According to r2SCAN with HSE06 band edges, Ga on Al's site in Ga3AlO6 [P-1] (in the growth that favours it most) has an energy of formation for net charge 0 with the electron chemical potential at the VBM of 0.12 eV.

According to r2SCAN with HSE06 band edges, Vac_Mg in clinopyroxene MgGeO₃ (Wyckoff 4e, fractional coordinates (0, 0.73, 0.25), defect formation energy minimized over allowed chemical potentials) (remark: further charges may be stable) has an energy of formation for net charge +2 with the electron chemical potential at the VBM of 5.20 eV, an energy of formation for net charge +1 with the electron chemical potential at the VBM of 5.65 eV, an energy of formation for net charge 0 with the electron chemical potential at the VBM of 5.03 eV, an energy of formation for net charge -1 with the electron chemical potential at the VBM of 5.69 eV and an energy of formation for net charge -2 with the electron chemical potential at the VBM of 7.89 eV.